DFT results

| Compound | Symmetry | Method | Result |
|---|---|---|---|
| Ca3SSe2 | P-6m2 | HSE06@PBE | calculated band-gap energy 3.03 eV |
| MnFeBi | P-62m | PET-OMat-S (machine-learned potential) | c11 -26.60 GPa; c12 186.1 GPa; c13 71.75 GPa; c33 96.11 GPa; c44 -3.75 GPa |